Calculated properties

Task: estimate the HISS result for an O dangling bond (backed by one Si) near the interface of SiO2 on Si(111) (4.2 Å into a-SiO2 from interface 1, E_F = E_VBM(Si), H2 molecule reference) (remark: one site in one model; the defect moves or rebonds away from this site; not checked against measurements).
Answer: defect formation energy with the hydrogen-passivated site as the starting structure, charge +1 0.11 eV